First-principles data

constrained RPA (on PBEsol's bands without spin) predicts that BaCu(SeO3)2 in C2/c has an interionic electron-transfer cost normalised to the hopping-induced spread of the orbitals of 5.81, a U/W (cRPA, frontier d bands) of 7.36 and a cRPA Hubbard U for the frontier d bands of 3.3 eV.
constrained RPA (on r2SCAN's bands without spin) predicts that tetragonal Br₄S₉V₄ in P4/nmm, no. 129 has an interionic electron-transfer cost normalised to the hopping-induced spread of the orbitals of 2.38, a U/W (cRPA, frontier d bands) of 2.98 and a cRPA Hubbard U for the frontier d bands of 1.8 eV.
constrained RPA (on r2SCAN's bands without spin) predicts that orthorhombic MgO₅V₂ in Cmcm, no. 63 has an interionic electron-transfer cost normalised to the hopping-induced spread of the orbitals of 3.58, a U/W (cRPA, frontier d bands) of 3.30 and a cRPA Hubbard U for the frontier d bands of 3.5 eV.
constrained RPA (on r2SCAN's bands without spin) predicts that trigonal Cl₃Cu₃H₆O₆Y in P3̄m1, no. 164 has an interionic electron-transfer cost normalised to the hopping-induced spread of the orbitals of 3.17, a U/W (cRPA, frontier d bands) of 3.71 and a cRPA Hubbard U for the frontier d bands of 3.5 eV.
constrained RPA (on PBEsol's bands without spin) predicts that orthorhombic CuGeO3 in Pmma has an interionic electron-transfer cost normalised to the hopping-induced spread of the orbitals of 2.46, a U/W (cRPA, frontier d bands) of 2.71 and a cRPA Hubbard U for the frontier d bands of 3.1 eV.